formula	case	theory	remark	result
V_Ge near the SiO2/Si0.25Ge0.75(001) interface (Si0.25Ge0.75 strain-relaxed)	6.1 Å from interface 2 into the Si0.25Ge0.75, site bonded to 3 Ge plus 1 Si, EF at Si0.25Ge0.75 valence-band top, chemical potential from Ge	DFT-HSE06	one site in one model; not converged with the cell's size; not checked against measurements	E_form(q = +1) 3.70 eV
near-interfacial Si-site C in the Al2O3/4H-SiC(0001) system	1.0 Å into the 4H-SiC from interface 1, the Si face, (0001), of 4H-SiC against Al2O3, at a site bonded to 3 C + 1 O, Fermi level at the VBM of 4H-SiC, against graphite and Si	HISS	one site in one model; includes a wider rearrangement of the stack; not checked against measurements	E_form(q = +2) 3.93 eV; E_form(q = 0) 4.38 eV; E_form(q = -1) 8.37 eV
CH on the Co/Si-terminated CoSi(100) surface at an initial Si adatom coverage of 15.4 nm⁻²	periodic surface cell of 1.17 square nanometres	RPBE//rev-vdW-DF2	the same calculation in rev-vdW-DF2 missed its lab check on clean surfaces	E_form using CH4 gas and H2 gas as references 0.76 eV; ΔE_ads relative to the clean surface (positive = weaker adsorption) -0.95 eV
interstitial H near the GeO2/Ge(111) interface	2.2 Å into the amorphous GeO2 from interface 1, bonded to 1 O at charge +1, bonded to 1 O at charge -1, Fermi level at the VBM of Ge, against H2 molecules	DFT-HSE06	one site in one model; includes a wider rearrangement of the stack; the H stays a proton, with its electrons on the stack's own atoms; not checked against measurements	E_form(q = -1) 1.01 eV
N vacancy near the Si3N4/polar-GaN interfaces	1.4 Å into the GaN from interface 1, the Ga face, (0001), of GaN against Si3N4, at a site bonded to 4 Ga, Fermi level at the VBM of GaN, against N2 molecules	DFT-HSE06	one site in one model; a lower state of another sort isn't counted; not checked against measurements	E_form(q = -1) 7.06 eV
OOH adsorbed on Ir(111) precovered with 1.9 (MeCp) per nm²	1.61 nm² cell	RPBE//rev-vdW-DF2	the same calculation in rev-vdW-DF2 missed its lab check on clean surfaces; an adsorbed state may be short-lived	E_form using H2O gas and H2 gas as references 3.72 eV
O interstitial at SiO2/polar Al0.25Ga0.75N interfaces	0.4 Å into the amorphous SiO2 from interface 2, the N face, (000-1), of Al0.25Ga0.75N against SiO2, bonded to 1 N + 1 Si at charge +1, bonded to 1 Al + 1 Ga + 1 Si at charge -2, Fermi level at the VBM of Al0.25Ga0.75N, against O2 molecules	DFT-r2SCAN	one site in one model; not checked against measurements	E_form(q = 0) -0.13 eV; E_form(q = -1) 2.62 eV
interstitial H near the a-Y2O3/a-SiO2 interface	5.6 Å into the amorphous Y2O3 from interface 2, bonded to 1 O + 1 Y at charge +1, bonded to 4 Y at charge -2, Fermi level at the VBM of amorphous Y2O3, against H2 molecules	DFT-r2SCAN	one site in one model; the H stays a proton, with its electrons on the stack's own atoms; not checked against measurements	E_form(q = 0) 1.10 eV
an interstitial O2 molecule in amorphous In-Zn oxide (In:Zn = 1:1)	at a site beside a void where it rests at charge 0 as a triplet O2 molecule, with O bonded to Zn at 2.30 Å, In at 2.46 Å, and O bonded to Zn at 2.47 Å, Fermi level at the conduction band minimum, against O2 gas	DD-PBE0	a learned potential made the glass; not checked against measurements, and a related check on crystals missed; without dispersion; one site in one model; includes a lasting rearrangement of the glass	E_form, charge state -2 -0.08 eV
CN adsorbed on Al/Co-terminated CoAl(110) precovered with 6.6 Al(CH3) per nm²	0.91 nm² cell	rev-vdW-DF2	this method missed its lab check on clean surfaces; the program warned about an electronic state	formation energy taking CH4(g), NH3(g) and H2(g) as reference states 2.33 eV; ΔE_ads relative to the clean surface (positive = weaker adsorption) 0.70 eV
HCO(ads) on Rh(111) with an initial acetylacetonate coverage of 1.3 per nm²	1.57 nm² cell, acac: acetylacetonate	r²SCAN+rVV10//rev-vdW-DF2	the same calculation in rev-vdW-DF2 missed its lab check on clean surfaces; the slab's lower magnetic state isn't used	formation energy taking CH4(g), H2O(g) and H2(g) as reference states 1.26 eV
O-vacancy defect near the Hf0.5Zr0.5O2(100) (orthorhombic)/Al2O3 (amorphous) interface	0.1 Å into the amorphous Al2O3 from interface 2, at a site bonded to 2 Al + 1 Hf + 1 Zr, Fermi level at the VBM of orthorhombic Hf0.5Zr0.5O2, against O2 molecules	HISS	one site in one model; a lower structure may be missing; not checked against measurements	E_form(q = +2) -3.60 eV
O vacancy near the interface of amorphous HfO2 on single-layer WS2	site with bonds to 3 Hf in the amorphous HfO2 layer, 5.1 Å from interface 2, EF at the top of the monolayer WS2 valence band, with respect to O2 molecules	HSE06+D3(BJ)	one site in one model; not checked against measurements	E_form(q = +1) 4.49 eV; E_form(q = 0) 6.84 eV
CC(O)CHC(CF)O* on Al/Cu-terminated η2-CuAl(001), Miller indices in the b < c < a setting	-	RPBE//rev-vdW-DF2	the same calculation in rev-vdW-DF2 missed its lab check; the surface itself rearranges; some starts fell apart, so it may be short-lived	E_f (vs. CH4(g), H2O(g), HF(g), H2(g)) 9.34 eV
cyclo[C(O)CCH2CH2CHCCH2CH2] adsorbed on Pt(111)	-	optB88-vdW//rev-vdW-DF2	the same calculation in rev-vdW-DF2 missed its lab check	formation energy taking H2O(g), CH4(g) and H2(g) as reference states 7.72 eV
O vacancy near the a-Al2O3/ZnO(11-20) interface	3.5 Å deep in amorphous Al2O3 from interface 2, site coordinated to 3 Al, EF = 0 measured from the ZnO VBM, molecular O2 reference	HISS	one site in one model; not converged with the cell's size; not checked against measurements	E_form(q = +1) 3.01 eV
interstitial H near the Si2N2O/Si(001) interface	0.1 Å from interface 2 on the amorphous Si2N2O side, Fermi level at the Si VBM, H2 molecules as reference, 1 N neighbours (q = +1), 1 Si neighbours (q = -1)	DFT-HSE06	one site in one model; its depth differs with its charge; not checked against measurements	E_form(q = +1) -0.33 eV; E_form(q = -1) 1.63 eV
Si monovacancy in the vicinity of the Si0.5Ge0.5(001)/SiO2 interface with Si0.5Ge0.5 biaxially strained to the Si lattice parameter	4.9 Å inside Si0.5Ge0.5 measured from interface 1, 2 Ge + 2 Si first neighbours, Fermi energy at the top of the Si0.5Ge0.5 valence band, μ_Si referenced to Si	DFT-r2SCAN	one site in one model; the defect moves or rebonds away from this site; not checked against measurements	E_form(q = -3) 3.99 eV
interstitial O in amorphous Ga-Zn oxide (Ga:Zn = 1:1)	at a site where it rests at charge 0 as a peroxide ion, with O bonded to Ga at 1.92 Å, Ga at 1.93 Å, and O bonded to Zn at 2.04 Å, Zn at 2.13 Å, Fermi level at the conduction band minimum, against ½O2	DD-PBE0	a learned potential made the glass; not checked against measurements, and a related check on crystals missed; a single hole may be bound too weakly; one site in one model; may include the glass's own relaxation; a lower form of another sort isn't counted	E_form, charge state -1 -0.28 eV
interstitial hydrogen close to the interface of o-HfO2(100) with amorphous SiO2	4.0 Å into the orthorhombic HfO2 from interface 2, bonded to 1 O at charge +1, bonded to 3 Hf at charge -2, Fermi level at the VBM of orthorhombic HfO2, against H2 molecules	DFT-r2SCAN	one site in one model; the H stays a proton, with its electrons on the stack's own atoms; not checked against measurements	E_form(q = 0) 2.50 eV
CH3CH2C adsorbed on Al/Cu-terminated θ-CuAl2 (101) slab	-	rev-vdW-DF2	this method missed its lab check	E_form using CH4 gas and H2 gas as references 2.95 eV
near-interface Al vacancy in Al2O3/Al0.25Ga0.75N(0001)	3.4 Å into the Al0.25Ga0.75N from interface 1, the Ga face, (0001), of Al0.25Ga0.75N against Al2O3, at a site bonded to 4 N, Fermi level at the VBM of Al0.25Ga0.75N, against fcc Al	DFT-r2SCAN	one site in one model; a broken-symmetry spin state; not checked against measurements	E_form(q = +1) 9.07 eV
SiCl3/PtSi(011) (b < a < c setting, Si-terminated) with 5.1 Cl/nm² preadsorbed	periodic surface cell of 1.58 square nanometres	RPBE//rev-vdW-DF2	the same calculation in rev-vdW-DF2 missed its lab check on clean surfaces; the surface itself rearranges; the layer rearranges into a higher form than its reference, and a lower one may exist	formation energy taking HCl(g), SiH4(g) and H2(g) as reference states -0.57 eV; ΔE_ads relative to the clean surface (positive = weaker adsorption) 2.00 eV
OH* on Si-terminated tetragonal WSi2(112) with O* preadsorbed at 14.5 nm⁻²	periodic surface cell of 1.24 square nanometres	optB88-vdW//rev-vdW-DF2	the same calculation in rev-vdW-DF2 missed its lab check on clean surfaces; the surface itself rearranges; the layer rearranges into a higher form than its reference, and a lower one may exist; the layer has a lower arrangement that the search missed; may include a further rebuilding of the surface	E_form using H2O gas and H2 gas as references -1.96 eV; ΔE_ads relative to the clean surface (positive = weaker adsorption) -0.51 eV